GGA-PBEsol run on one-monolayer-thick SnS nanosheet adopting the SnS structure type, +2% strain in the ZZ direction, AC lattice constant fixed, relaxed from a polar geometry (remark: not checked against measurements; another form is lower than the polar one) finished: E_VBM − E_vac (top side) = -4.548 eV, E_CBM − E_vac (top side) = -3.349 eV
LAK ΔSCF on r2SCAN geometries run on amorphous InGaZnO4 of low density (5.24 g/cm³), Ga atom (neighbours O at 1.83, 1.89 and 1.90 Å; H at 1.61 Å; nearest metal Zn at 3.01 Å; 1.61 Å from the defect) at an O vacancy holding two H (charge 0; as two H on metals; the missing O was bonded to 1 In, 1 Ga and 1 Zn; nearest metals Ga at 1.7 Å, Zn at 1.8 Å, In at 2.7 Å, Zn at 2.8 Å and In at 3.5 Å) (remark: not checked against measurements; a learned potential made the glass) finished: Ga 2p chemical shift in binding energy, referenced to the average of all Ga sites in the defect-free film = 0.04 eV
PBEsol ΔSCF on r2SCAN geometries run on monoclinic ZrO2 (P21/c), Cl on O's site, charge -1, on the O site with 3 Zr at 2.05 to 2.16 Å, atom: Cl with 4 Zr at 2.44 to 3.18 Å and 9 O at 2.64 to 3.10 Å, part of the defect (remark: such values missed their lab check, which had only other elements; less sure, as charge may have moved towards the hole) finished: Cl 2p BE shift referenced to the chlorine-on-oxygen defect with charge +1 = -0.47 eV
LAK run on Hf3Nb2Ga3 (P63/mcm), r2SCAN structure finished: a-axis ρ₀λ figure of merit in the constant-mean-free-path approximation = 35.4 ×10⁻¹⁶ Ω m², ρ₀λ product along c (constant mean free path approximation) = 25.9 ×10⁻¹⁶ Ω m², ρλ (constant λ, from direction-averaged σ) = 31.5 ×10⁻¹⁶ Ω m²
HSE06 (relaxed in HSE06) run on interstitial Cl in amorphous In-Ga-Zn oxide (In:Ga:Zn = 5:1:3), Fermi level at the conduction band minimum, against ½Cl2 (remark: a learned potential made the glass; not checked against measurements) finished: formation energy spread (1σ) over sites at charge -1 = 0.41 eV
HSE06 hybrid DFT run on sinoite (Si2N2O), missing N atom neighboring C substituting for N, charge +3, spin 1/2, about C1 symmetry, nucleus: Si with 1 O at 1.61 Å, 2 N at 1.71 to 1.72 Å and 1 C at 1.81 Å, 1.81 Å from the atom with the most spin (remark: the isotropic part lacks core polarization) finished: A_iso(²⁹Si) = 30.1 MHz, ²⁹Si dipolar hyperfine coupling T (A∥ = a_iso + 2T) = -0.96 MHz
ωB97M-V//r2SCAN+rVV10 run on hydroxylated α-cristobalite SiO2(101) with 4.9 single silanols per nm², etch step (*O)3Si(OH) + HCl(g) + H2O(g) → (*O)3SiCl + H2O(g) + H2O(g) (HCl replacing OH, with H2O as the proton's relay), 1.63 nm² slab cell (remark: r2SCAN+rVV10 missed its lab check on barriers; a higher saddle may lie on the way; the saddle covers only a later part of the step; the saddle covers only part of the step) finished: reverse reaction barrier with the products still adsorbed = 0.37 eV
PBE0-D3(BJ)//ωB97X-D3(BJ) run on gas-phase dissociative ionization e⁻ + SnMeCl → SnCl + CH3⁺ + 2 e⁻ (remark: not checked against measurements) finished: E_th (thermochemical, 0 K) = 12.31 eV
transition-state theory on r2SCAN+rVV10 run on amorphous HfO2 with 6.7 OH per nm², tetrakis(tert-butoxo)hafnium adsorbed on a full inhibitor layer of butylphosphonic acid (bound by BuPO3H2 + OH* → PC4H10O3* + H2O; 3.3 per nm²), 1.19 nm² cell (remark: not checked against measurements; crowded by its periodic images; one patch of a glass that a learned potential made; with estimated vibrations) finished: Arrhenius activation energy for molecular desorption (250 °C) = 0.89 eV, log10 of the pre-exponential for desorption of the adsorbed molecule without reaction, in s⁻¹, at 250 °C = 20.8, log10(k_des/s⁻¹) for molecular desorption at 150 °C = 10.2, log10(k_des/s⁻¹) for molecular desorption at 250 °C = 12.2
r2SCAN on r2SCAN+rVV10 geometries run on OH/H-terminated Si(100)-(2×1) (one of each per dimer, all OH on the same side of the dimer row), C atom (in C12H33HfN4; bonded to 2 H, N and C; C-N 1.48 Å, C-C 1.51 Å) of reacted Hf(NEtMe)4 (turned into C12H33HfN4 (with H from the slab, on O)), 0.42 nm⁻² coverage (remark: other products may be lower) finished: Bader atomic charge q(C) in the electronic ground state = 0.32 e, QTAIM charge of C in the presence of the core hole, including the hole's charge = -0.78 e, adsorbate's uptake of Bader electrons in response to core ionisation (overstates the charge transfer) = 0.08
r2SCAN+rVV10 run on polar orthorhombic (Pca21) ZrO2 with Ge on 6.25% of the cation sites, clamped to the polar phase's (001) plane at +3% biaxial strain, in its own lowest orientation, one quasi-random Zr30Ge2O64 cell finished: CN_eff(Ge) = 5.5, mean bond distance of Ge to its bonded neighbours = 1.915 Å, CN_eff(Zr) = 6.1, mean bond distance of Zr to its bonded neighbours = 2.132 Å, CN_eff(O) = 3.0, mean bond distance of O to its bonded neighbours = 2.113 Å
harmonic transition-state theory on optB88-vdW//rev-vdW-DF2 run on the reaction Mo(PF2)2(PF3)2* → Mo(PF2)2(PF3)* + PF3* on Mo(110) (remark: the same calculation in rev-vdW-DF2 missed its lab check on barriers; only an estimate, as no saddle converged) finished: base-10 logarithm of the forward reaction rate constant in s⁻¹ at 200 °C = 6.9, base-10 logarithm of the forward reaction rate constant in s⁻¹ at 300 °C = 8.1, base-10 logarithm of the forward reaction rate constant in s⁻¹ at 400 °C = 9.0